Simulation summary

| Crystal | Space group | Case | Method | Remark | Result |
|---|---|---|---|---|---|
| GaAs | - | Se–vacancy defect pair (Se$_{\mathrm{As}}$–V$_{\mathrm{As}}$), net spin 1 μB at charge -1 and 0 μB at charge -2, in a metastable form at charge -1 | HSE06 hybrid DFT | one charge is never the lowest (negative U); the same atoms are lower as another defect; it has rearranged away from the named sites; such values missed their lab check | PL FWHM (0 K, electron capture, initial charge -1) 0.15 eV; spectral width of the emission at T = 0 K (h⁺ capture, initial q = -2) 0.09 eV |
| shorted capacitor of wurtzite Al0.67Sc0.33N (0001) on Al(111) and under Ru(0001) | - | 8 cation planes thick, ordered alloy with zigzag chains of the rarer cation, fcc Al and hcp Ru strained to fit the film, abrupt single-domain model, polarized toward the top interface, at the interface that the polarization points away from | r²SCAN+rVV10 | not checked against measurements; an electrode reconstructed | vertical distance between the outermost film cations and the electrode's surface plane 2.60 Å; buckling of the first electrode layer 0.86 Å; Bader charge per unit area of the electrode half nearer the interface 5.78 e/nm²; avg. Bader charge, outermost film N -2.28 e; Δz$_{max}$ of the film's N beyond its outermost cations 0.58 Å |
| Ge | Fd$\bar{3}$m | chromium on the germanium site at the undissociated screw dislocation, Burgers vector 1/2⟨110⟩, line along ⟨110⟩, core structure: glide set, reconstructed with a double period, one defect per 16.1 Å of line | HSE06 on r²SCAN geometries | not checked against measurements; an electronic state is unsure | equilibrium charge state q at the dislocation core for E$_F$ = E$_{VBM}$ + 48% of E$_g$ -1 e; lowest-formation-energy charge state in the bulk crystal, E$_F$ − E$_V$ = 48% of E$_g$ -1 e; charge transition level ε(0/-1) in the bulk, relative to the VBM 0.36 eV; charge transition level ε(-1/-2) in the bulk, relative to the VBM 0.74 eV |
| H diffusion along the Σ17 (530)[001] symmetric tilt grain boundary in bcc Mo | - | - | r2SCAN meta-GGA | this method missed its lab check | segregation energy from the Mo lattice interior, most stable bulk site as reference (negative = stable segregation) -0.79 eV |
| RuAl | Pm-3m | Ge migration by the vacancy mechanism, starting from Ge on Ru's site and a vacancy of Ru, whose lowest pair has Ge moved to Al's site | PBEsol on r²SCAN geometries | the same calculation in r2SCAN missed its lab check; an upper bound | activation energy of diffusion at a fixed vacancy concentration 1.79 eV |
| sinoite (Si$_2$N$_2$O) | - | substitutional Bi impurity at the Si site, charge -2, spin 1/2, about C1 symmetry, nucleus: Bi with 1 O at 2.08 Å and 1 N at 2.24 Å, part of the defect and with the most spin | DD-PBE0 on HSE06 geometries | this charge is never the stable one; the isotropic part lacks core polarization | Fermi contact hyperfine coupling of ²⁰⁹Bi -1476 MHz; anisotropic ²⁰⁹Bi hyperfine constant b (A∥ = a + 2b) 802 MHz |
| polar orthorhombic (Pca21) Hf0.5Zr0.5O2 | - | (101) film at -2% biaxial strain, one quasi-random Hf16Zr16O64 cell, uniform polarization reversal with the polar and spacer layers swapping roles | HSE06 on r²SCAN+rVV10 geometries | - | calculated VBM–CBM gap (at the transition state) 5.95 eV |
| tetragonal SrTiO3 | I4/mcm | Rh on Ti's site, net spin 3 μB at charge +2 and 2 μB at charge +1 | DD-r²SCAN | depends on the cell's size; may include a distortion of the host itself; such values missed their lab check | vertical optical emission energy, conduction band to defect, charge +2 before capture 2.19 eV; vertical valence-band-to-defect transition energy, initial charge +2 1.56 eV |